Q: What does WC give for the (110) surface plane of tetragonal Hf₂TiC₂O (space group I4/mmm) (4.5 Å film)?
A: The density of states N(E) averaged over approximately EF ± 0.2 eV is 0.403 states/eV per atom.

Task: estimate the DFT (LDA) result for the (010) surface plane of orthorhombic Ca-Zn-Sn compound Ca₂ZnSn (space group Amm2) (8.7 Å film).
Answer: density of states N(E) averaged over approximately EF ± 0.2 eV 0.690 states/eV per atom